Calculated properties

We ran B2GP-PLYP-D3(BJ)//ωB97X-D3(BJ) on the gas-phase dissociative ionization e⁻ + AlMe2 → AlMe⁺ + CH3 + 2 e⁻ (remark: not checked against measurements) and found that its thermodynamic threshold (T = 0 K) is 9.53 eV.

When the gas-phase dissociative electron attachment e⁻ + MgCl(SH) → MgCl + SH⁻ is calculated with ωB97M-V//ωB97X-D3(BJ) (remark: not checked against measurements), the thermodynamic threshold (T = 0 K) is 1.33 eV.